Computed values

Mg2TiSiO6 (Cm), neutral O vacancy (next to 1 Si), 30-atom cell, from the pure elements
functional: PW91
remark: doubtful: it includes the strain energy of another functional's geometry
formation energy: 5.72 eV

NbWSi4 (Cmmm), neutral Nb_{W} center, relative to the pure elements, supercell of 36 atoms
functional: optB88-vdW
remark: doubtful: it includes the strain energy of another functional's geometry
formation energy: -0.20 eV

Ni2Zn3Si (Fd-3m), neutral Zn vacancy, 24-atom cell, from the pure elements
functional: PBEsol
remark: doubtful: it includes the strain energy of another functional's geometry
formation energy: 2.12 eV

β-Ge3N4, neutral N_{i} center, supercell of 28 atoms, under germanium-rich conditions
functional: PBE
remark: doubtful: it includes the strain energy of another functional's geometry
formation energy: 4.36 eV

Ca4In2N (I41/amd), neutral C_{i} center, relative to the pure elements, supercell of 28 atoms
functional: LDA
remark: doubtful: it includes the strain energy of another functional's geometry
formation energy: 2.35 eV

ordered Sc0.75In0.25N (Pm-3m), neutral In_{Sc} center, relative to the pure elements, supercell of 32 atoms
functional: PBE
remark: doubtful: it includes the strain energy of another functional's geometry
formation energy: 4.93 eV

Ga2AlN3 (Imm2), neutral Al vacancy, 30-atom cell, from the pure elements
functional: optB86b-vdW
remark: doubtful: it includes the strain energy of another functional's geometry
formation energy: 9.40 eV

Sc2InN3 (I4/mmm), neutral O_{i} center, relative to the pure elements, supercell of 30 atoms
functional: LDA
remark: doubtful: it includes the strain energy of another functional's geometry
formation energy: -0.36 eV

ZnAlInSe4 (I-4), neutral Al_{In} center, relative to the pure elements, supercell of 35 atoms
functional: PBEsol
remark: doubtful: it includes the strain energy of another functional's geometry
formation energy: -0.67 eV

TiWN (P31m), neutral Ti_{i} center, relative to the pure elements, supercell of 27 atoms
functional: SevenNet-l3i5 (machine-learned potential)
formation energy: 3.90 eV

ScAl2N3 (P-3m1), neutral H interstitial, 36-atom cell, from the pure elements
functional: LDA
remark: doubtful: it includes the strain energy of another functional's geometry
formation energy: 1.44 eV

TiMoS2Se2 (P-6m2), neutral Se-on-S antisite, 24-atom cell, from the pure elements
functional: LDA
remark: doubtful: it includes the strain energy of another functional's geometry
formation energy: 0.51 eV

TiMo3S4Se4 (Pmm2), neutral Vac_{Se} center (next to 1 Mo and 2 Ti), relative to the pure elements, supercell of 24 atoms
functional: LDA
remark: doubtful: it includes the strain energy of another functional's geometry
formation energy: 1.95 eV

GeSi3C3Sn (P3m1), neutral Si-on-Sn antisite, 32-atom cell, from the pure elements
functional: LDA
remark: doubtful: it includes the strain energy of another functional's geometry
formation energy: -1.66 eV

GaAlNAs (R3m), neutral Vac_{Ga} center, relative to the pure elements, supercell of 28 atoms
functional: PBEsol
formation energy: 1.11 eV

ZrOSe (P4/nmm), neutral Vac_{Zr} center, relative to the pure elements, supercell of 24 atoms
functional: PET-OMat-S (machine-learned potential)
formation energy: 7.53 eV

Si3H, neutral Vac_{Si} center (site 3 of 3) in a sheet, supercell of 32 atoms, under hydrogen-rich conditions
functional: RPBE
remark: doubtful: it includes the strain energy of another functional's geometry
formation energy: 2.96 eV

Mo3ReTe8 (Pmm2), neutral Mo_{Te} center (site 4 of 4), relative to the pure elements, supercell of 24 atoms
functional: optB88-vdW
remark: doubtful: it includes the strain energy of another functional's geometry
formation energy: 3.83 eV

ordered Si0.125Ge0.875 (Cmm2), neutral Si_{i} center, (110) biaxial strain ε = -1%, 32-atom cell, Si-rich limit
functional: PBEsol
formation energy: 3.61 eV

vacancy-ordered double perovskite Rb2WCl6 (Fm-3m), neutral Rb vacancy, 36-atom cell, from the pure elements
functional: PBEsol
formation energy: 2.74 eV

MgZn2O3 (I-4m2), neutral Zn vacancy, 30-atom cell, from the pure elements
functional: vdW-DF-cx
formation energy: 6.38 eV

In3GaAlSb5 (R3m), neutral Vac_{In} center (site 1 of 3), relative to the pure elements, supercell of 40 atoms
functional: PET-OMat-S (machine-learned potential)
formation energy: 1.85 eV

B2 AuZn (Pm-3m), neutral Zn-on-Au antisite, 32-atom cell, Zn-rich
functional: PBEsol
formation energy: 0.04 eV

Li4BaP2 (I41/amd), neutral P interstitial, 28-atom cell, from the pure elements
functional: RPBE
remark: doubtful: it includes the strain energy of another functional's geometry
formation energy: 0.85 eV